Simulation summary

triclinic AgBr3I3Sr (space group No. 1)
functional: PET-OMAD-S (machine-learned potential)
remark: doubtful: the cell and its end members may not have kept one structure
enthalpy of mixing ΔH_mix from the P-1 end members SrAgBr6 and SrAgI6: -6.026 meV atom⁻¹